Crystal & Symmetry & System & Theory & Remark & Formation energy [eV] \\
\hline
Cd3MgSeTe3 & #160 & neutral tellurium vacancy (site 3 of 3), 32-atom simulation cell, with respect to the elemental phases & r²SCAN & - & 2.97 \\
Pd3AgCu2 & P4/mmm & neutral Ag vacancy, 24-atom cell, from the pure elements & rev-vdW-DF2 & doubtful: it includes the strain energy of another functional's geometry & 1.61 \\
AgLaYZn & #99 & neutral native silver interstitial, 32-atom simulation cell, with respect to the elemental phases & HSE & doubtful: it includes the strain energy of another functional's geometry & 1.66 \\
La2P4Rh3Zn & #115 & neutral rhodium vacancy (5-fold site), 30-atom simulation cell, with respect to the elemental phases & PET-OMat-S (machine-learned potential) & - & 2.03 \\
Nb2Ta3W5 & #10 & neutral niobium on the tungsten site (next to 2 Nb, 2 Ta and 4 W), 40-atom simulation cell, with respect to the elemental phases & r²SCAN & - & 0.15 \\
YScN2 & C2/m & neutral Sc interstitial, 32-atom cell, from the pure elements & LAK & doubtful: it includes the strain energy of another functional's geometry & 6.90 \\
AuIn3Ni2Y3 & #157 & neutral oxygen at an interstitial site, 27-atom simulation cell, with respect to the elemental phases & HSE & doubtful: it includes the strain energy of another functional's geometry & -4.00 \\
KLaO2 & #194 & neutral oxygen vacancy, 32-atom simulation cell, with respect to the elemental phases & SCAN+rVV10 & doubtful: it includes the strain energy of another functional's geometry & 7.02 \\
CuRhSiS4 & Imma & neutral Si interstitial, 56-atom cell, from the pure elements & r²SCAN+D3(BJ)-ATM+SOC & doubtful: it includes the strain energy of another functional's geometry & 2.92 \\
AsGe3La2Pd4 & #99 & neutral lanthanum vacancy (next to 4 As, 4 Ge and 8 Pd), 30-atom simulation cell, with respect to the elemental phases & GGA-PBEsol & - & 4.62 \\
Ir3MgNb2 & #123 & neutral iridium on the magnesium site, 24-atom simulation cell, with respect to the elemental phases & GGA-PBEsol & - & 1.87 \\
MgAu8Al2 & P-1 & neutral Al-on-Au antisite (13-fold site), 33-atom cell, from the pure elements & GGA-PBEsol & - & -0.29 \\
Ti3IrRhIn3 & P-6 & neutral Ti vacancy, 24-atom cell, from the pure elements & TM & doubtful: it includes the strain energy of another functional's geometry & 2.96 \\
Sc5GaN6 & C2/m & neutral N vacancy (site 2 of 2), 36-atom cell, from the pure elements & HSE & doubtful: it includes the strain energy of another functional's geometry & 3.57 \\
CuMgNiSc & #216 & neutral nickel on the magnesium site, 32-atom simulation cell, with respect to the elemental phases & r²SCAN & - & 0.57 \\
La3Sb4Y & #65 & neutral antimony vacancy (next to 5 La and 1 Y), 32-atom simulation cell, with respect to the elemental phases & GGA-PBEsol & - & 3.02 \\
Ge4Ir & #15 & neutral native iridium interstitial, Ir-rich case, periodic cell with 30 atoms & r²SCAN & doubtful: the cells may differ in a second way, such as a distortion that only some of them made, so their differences needn't come from the stated change & -0.26 \\
CrRu3 & #44 & neutral chromium vacancy, Cr-rich case, periodic cell with 36 atoms & GGA-PBEsol & - & 2.55 \\
Ag3AlAu4 & #123 & neutral aluminum vacancy, 32-atom simulation cell, with respect to the elemental phases & r²SCAN+D4 & - & 0.47 \\
Al3Ge2PtY3 & #189 & neutral germanium vacancy, 27-atom simulation cell, with respect to the elemental phases & PET-MAD-S 1.6 (machine-learned potential) & - & 2.26 \\
N3Sr3V & #63 & neutral strontium vacancy (site 2 of 2), 28-atom simulation cell, with respect to the elemental phases & LDA & doubtful: it includes the strain energy of another functional's geometry & 4.19 \\
Hf3N2Sc & #164 & neutral hydrogen at an interstitial site, 36-atom simulation cell, with respect to the elemental phases & r²SCAN+D3(BJ) & - & -1.24 \\
Al2In3N8Sc3 & #156 & neutral indium on the aluminum site (site 2 of 2), 32-atom simulation cell, with respect to the elemental phases & MACE-MPA-0+D3(BJ) (machine-learned potential) & - & 3.12 \\
S2Se2TaW & #160 & neutral tungsten vacancy, 24-atom simulation cell, with respect to the elemental phases & r²SCAN & doubtful: it includes the strain energy of another functional's geometry & 5.24 \\
copper aluminum ditelluride (CuAlTe2) & - & neutral tellurium vacancy (site 1 of 2) in a sheet, 36-atom simulation cell, with respect to the elemental phases & PET-OMat-S (machine-learned potential) & - & 1.39 \\
Ag5Ga6Mg & #12 & neutral magnesium on the silver site (next to 6 Ag and 6 Ga), 36-atom simulation cell, with respect to the elemental phases & r²SCAN+SOC & doubtful: it includes the strain energy of another functional's geometry & -0.36 \\
Sn2GeSi & I-42d & neutral Ge vacancy, 32-atom cell, from the pure elements & r²SCAN & doubtful & 2.00 \\
CuGa2InO4 & #12 & neutral gallium on the copper site, 32-atom simulation cell, with respect to the elemental phases & r²SCAN & - & -0.72 \\
CaSbSc & #129 & neutral scandium vacancy, 24-atom simulation cell, with respect to the elemental phases & r²SCAN & - & 1.09 \\
C3Hf2Ta2 & #2 & neutral native hafnium interstitial, 35-atom simulation cell, with respect to the elemental phases & MACE-MPA-0 (machine-learned potential) & - & 7.65 \\
Ba2Ga6PdPt & #166 & neutral platinum vacancy, 40-atom simulation cell, with respect to the elemental phases & rev-vdW-DF2 & doubtful: it includes the strain energy of another functional's geometry & 1.91 \\
Ge3SSeTe & #1 & neutral tellurium vacancy (site 2 of 2), 36-atom simulation cell, with respect to the elemental phases & LDA & doubtful: it includes the strain energy of another functional's geometry & 2.08 \\